r2SCAN-D4//ωB97X-D3(BJ) run on gas-phase ion-pair formation e⁻ + SiMeBr2 → SiMeBr⁺ + Br⁻ + e⁻ (remark: not checked against measurements) finished: thermochemical threshold energy at 0 K = 7.87 eV
r2SCAN-D4//ωB97X-D3(BJ) run on gas-phase ion-pair formation e⁻ + Sn(vinyl)2 → Sn(vinyl)⁺ + C2H3⁻ + e⁻ (remark: not checked against measurements) finished: thermochemical threshold energy at 0 K = 8.93 eV